Computed values

Q: What does r²SCAN give for Cd2MgS3 (P63mc)?
A: The volume is 24 Å³ per atom.

Task: estimate the HSE result for rhombohedral Ga2In5AsSb6 (R3m, rhombohedral).
Answer: calculated band gap 0.0 eV

Q: What does r²SCAN give for tetragonal Ir2TaTi5 (P-4m2, tetragonal)?
A: The formation energy is -0.6 eV per atom.

Q: What does HSE give for hexagonal RuNbGe (P-6m2, hexagonal) (remark: without LO-TO splitting)?
A: The highest zone-center phonon is 273 cm⁻¹.

Q: What does LDA give for ScAlWO6 (P312) (remark: doubtful: it includes the strain energy of another functional's geometry)?
A: The formation energy is -3.1 eV per atom.

Q: What does TASK give for Sc2GeTe4 (C2/m)?
A: The calculated smallest direct gap is 1.076 eV.

Task: estimate the PET-MAD-S 1.6 (machine-learned potential) result for MgScCuP2 (P3m1).
Answer: bulk modulus 68 GPa

Task: estimate the r2SCAN+D3(BJ)-ATM result for rhombohedral Sr4N2HCl (R-3m, rhombohedral).
Answer: volume 21 Å³ per atom

Task: estimate the HSE result for orthorhombic IrTi2Ge5 (C222, orthorhombic) (remark: doubtful: it includes the strain energy of another functional's geometry).
Answer: formation energy -0.3 eV per atom

Task: estimate the DD-r2SCANH result for LiNbO3-type TiMgO3 (-1.5% uniaxial strain along [0001], other dimensions held).
Answer: calculated band gap 5.6 eV
Experimentally, unstrained TiMgO3 (geikielite, R-3) has a band gap of 3.7 eV.

Q: What does GGA-PBEsol give for monoclinic Cd3ZnTe3S (Cm, monoclinic)?
A: The transverse speed of sound in a polycrystal is 1.730 km/s and the elastic Debye temperature is 186.3 K.

Q: What does r2SCAN+rVV10 give for rhombohedral MnSiO3 (R-3, rhombohedral) (+1.6% biaxial strain in the (0001) plane)?
A: The largest spin moment on one atom is 4.503 μB.

Task: estimate the r²SCAN result for InAlBi2 (R3m).
Answer: volume 35 Å³ per atom

Q: What does PET-OMat-S (machine-learned potential) give for tetragonal Al2GaAs2Sb (I-4m2, tetragonal)?
A: The bulk modulus is 57 GPa.

Q: What does r²SCAN give for trigonal Cs3F2Br (P-3m1, trigonal) (-3% biaxial strain in the (10-10) plane) (remark: without LO-TO splitting)?
A: The highest zone-center phonon is 203 cm⁻¹.

Q: What does HSE give for orthorhombic Ga5InPSb5 (Pmm2, orthorhombic)?
A: The electron effective mass is 0.04 electron masses.

Q: What does PET-OMat-S (machine-learned potential) give for rhombohedral ZnCuNiLa (R3m, rhombohedral)?
A: The volume is 19 Å³ per atom.

Task: estimate the GGA-PBEsol result for NbRuNiAl (P4mm).
Answer: density of states within about 0.2 eV of the Fermi level 0.865 states/eV per atom, mean Fermi velocity 3.295 10⁵ m/s, shear modulus (Hill average) 66.22 GPa, Young's modulus (Hill average) 179.2 GPa, elastic constant C11 264.3 GPa and elastic constant C12 152.9 GPa

Task: estimate the PBEsol+D3(BJ) result for Ga2TeS (P63mc) (+0.8% biaxial strain in the (0001) plane).
Answer: volume 25 Å³ per atom

Q: What does GGA-PBEsol give for orthorhombic Ta3Ti3Si4 (Amm2, orthorhombic)?
A: The phonon-limited resistivity at 300 K is 25 μΩ cm.

Q: What does BLYP+D3(BJ) give for rhombohedral Ga2SeS (R3m, rhombohedral) (+2% biaxial strain in the (0001) plane)?
A: The calculated smallest direct gap is 0.873 eV.

Q: What does LDA give for Zr2VB4 (Immm) (remark: doubtful: it includes the strain energy of another functional's geometry)?
A: The formation energy is -0.7 eV per atom.

Q: What does r²SCAN give for rhombohedral TaBiSr2O6 (R-3, rhombohedral)?
A: The density is 7.410 g/cm³, the mean distance to the nearest neighbour is 2.128 Å, the lattice constant a is 6.005 Å, the lattice constant c is 14.24 Å and the mean distance from Sr to its 3 nearest neighbours is 2.488 Å.

Task: estimate the GGA-PBEsol result for GaB2P3 (P3m1).
Answer: volume 14 Å³ per atom

Task: estimate the PET-OMat-S (machine-learned potential) result for HfRhBi (F-43m) (remark: without LO-TO splitting).
Answer: highest zone-center phonon 176 cm⁻¹

Q: What does HSE give for Ba2Mg3Al (R-3m)?
A: The bulk modulus is 26 GPa.

Task: estimate the PBE0+SOC result for monoclinic Ga2Cu2Se2TeS (C2, monoclinic).
Answer: transverse speed of sound in a polycrystal 2.419 km/s and elastic Debye temperature 284.5 K

Q: What does r²SCAN give for rhombohedral TaLaCa2Se6 (R-3, rhombohedral)?
A: The formation energy is -1.7 eV per atom.

Q: What does PET-MAD-S 1.6 (machine-learned potential) give for α-V2Zn2O7 (+2.25% shear strain between [010] and [100])?
A: The energy relative to the unstrained cell is 0.523 meV/atom and the shear stress is 0.555 GPa.

Task: estimate the TPSS result for triclinic CdAgLiSiSe3Te (P1, triclinic) (remark: doubtful: it includes the strain energy of another functional's geometry).
Answer: formation energy -0.5 eV per atom

Task: estimate the GGA-PBEsol result for InGa3Al3N7 (R3m).
Answer: transverse speed of sound in a polycrystal 4.315 km/s and elastic Debye temperature 633.0 K

Q: What does GGA-PBEsol give for cubic CdAgPdHf (F-43m, cubic)?
A: The formation energy is -0.3 eV per atom.